Computed values

BaMn3O6 (barium manganese oxide) (P2_1/c) by r2SCAN+U -> density 5.12 g/cm³, energy above competing phases 29 meV/atom
Co2Ge (Pnma) by DFT-r2SCAN -> shear modulus 86 GPa, Young's modulus 225 GPa
Be15Sn16CP32 (P-4), (211) surface by DFT-r2SCAN -> surface energy 0.9 J/m2
BaCu2SnS4 (barium copper tin sulfide) (P3_121) by DFT-r2SCAN -> binding energy of a hydrogen-like donor 17.4 meV, orbital radius of a hydrogen-like donor 35.6 Å, static permittivity that screens a point charge 11.6
SrNiIn4 intermetallic (Pmma) by DFT-r2SCAN -> volume 24 Å³/atom
CuMnCl3 (copper manganese chloride) (R-3) by r2SCAN+U+rVV10 -> elongation of the equilibrium shape 1, flatness of the equilibrium shape 2.68, share of the equilibrium shape on its main form of face 53 %, mean surface energy of the equilibrium shape 0.26 J/m², formation energy of a 5 nm particle -1.143 eV per atom, sphericity of the equilibrium shape 0.79
Cd4TeSeS2 (I-42m), (102) surface by r2SCAN+rVV10 -> ionization energy 5.9 eV
BiZr2O2 (P-3m1), (01-11) surface by r2SCAN+rVV10 -> surface energy 0.7 J/m2
CeCoAl4 (Pmma) by DFT-r2SCAN -> mean energy of a set of vacancies 1.26 eV
ScIn intermetallic (P4/mmm) by DFT-r2SCAN -> volume 22 Å³/atom
AuBr (gold bromide) (P4_2/ncm) by DFT-r2SCAN -> electronic permittivity by r2SCAN 5.76
L21 InPd2Gd by DFT-r2SCAN -> shear modulus 27 GPa, Young's modulus 75 GPa
ZnIn2SnP4 (zinc indium tin phosphide) (I-42m) by derived from HSE06, and from the study of doping limits (r2SCAN, against HSE06's band edges) -> span between the two doping limits 0.89 eV
InAsTe3 (P21/c), (001) surface by r2SCAN+rVV10 -> surface energy 0.1 J/m2
Ba5CdTa36O96 (barium cadmium tantalum oxide) (C2) by DFT-r2SCAN -> net magnetic moment 0.0 μB/atom
Sr2Ga intermetallic (C2/m) by r2SCAN+rVV10 -> barrier to sliding 6.30 meV/Å², barrier to sliding, at the harder gap if there are two 6.30 meV/Å²